First-principles data

crystal & case & functional & remark & E$_{B}$(Mo 3d5/2) (E$_{F}$ = 0, calibrated to one experimental line) [eV] & Mo 3d5/2 core-level shift with respect to the substrate line [eV] \\
\hline
p(2×1)-O/Mo(110) (0.5 ML, threefold hollow) & surface Mo atom (bonded to 2 O and 10 Mo, and to N of the adsorbate; 1.0 Å below the adsorbate-free surface's top heavy atom) beside reacted Hf(NEtMe)4 (split into C9H24HfN3 (on Mo and O) and C3H8N (on Mo)), coverage 0.55 per nm² & PBEsol ΔSCF on r2SCAN+rVV10 geometries & its lab check passed, but had no case like this; other products may be lower & 228.34 & 0.44 \\